First-principles data

diamond-cubic Ge (space group Fd-3m), Cu on Ge's site, at the measured lattice, charge -1, spin 1, about C3v symmetry, nucleus: Ge with 4 Ge at 2.45 Å, 6.2 Å from the atom with the most spin, mean of 3 alike | r2SCAN on HSE06 geometries (remark: the ground state is unsure; probably depends on the cell's size; sensitive to the k-mesh; the isotropic part lacks core polarization) | isotropic ⁷³Ge hyperfine constant: -2.05 MHz | ⁷³Ge axial hyperfine parameter b (defined by A∥ = a + 2b): -0.60 MHz
quartz-type germania, germanium–oxygen divacancy (VGe–VO), charge +1, spin 1/2, about C1 symmetry, nucleus: Ge with 4 O at 1.74 to 1.75 Å, 4.42 Å from the atom with the most spin | HSE06 (remark: the isotropic part lacks core polarization) | isotropic ⁷³Ge hyperfine constant: 0.88 MHz | ⁷³Ge axial hyperfine parameter b (defined by A∥ = a + 2b): -0.02 MHz